## NiBa3O4 (R-3c), Sn at the Ni position (Sn_Ni), substituted fraction x = 1/4
rMS-RPBEl results
calculated maximum gap around the Fermi energy: 1.363 eV
calculated HOMO-LUMO gap: 1.363 eV

## BiFeBa2O6 (Fm-3m)
r²SCAN results
remark: not the ground state
volume: 14 Å³ per atom

## GaCo2Ge2(0001) surface (P-3m1), 18.9 Å thick
WC results
remark: doubtful: it includes the strain energy of another functional's geometry
surface formation energy: 1.2 J/m2

## CaNiRuGe2 (I-4m2)
WC results
D(E) averaged from about 0.4 eV below to about 0.4 eV above EF: 0.449 states/eV per atom

## MoHfV2O8(100) surface (Cmm2), 9.8 Å thick
r²SCAN results
D(E) averaged from about 0.2 eV below to about 0.2 eV above EF: 0.171 states/eV per atom
spin polarisation near the Fermi level: 91.79 %
highest spin moment of any atom: 1.808 μ_B

## ZnCdBeTe3(11-20) surface (P3m1), 6.4 Å thick
GGA-PBEsol results
ionization energy: 5.4 eV

## Ti4NO(110) surface (I41md), 12.3 Å thick
PBEsol+DMFT results
long-time d-shell moment in the paramagnet (maximum over sites): 0.700 μ_B
largest instantaneous d-shell magnetic moment: 1.746 μ_B
quasiparticle mass enhancement 1/Z: 1.503

## W3O8 (P2/c), Ta substituting for W (site 1 of 2), 16.7% Ta
GGA-PBEsol results
remark: doubtful: the average over energy may be far from the value at the Fermi level itself, and can even change the other way
D(E) averaged from about 0.4 eV below to about 0.4 eV above EF: 0.355 states/eV per atom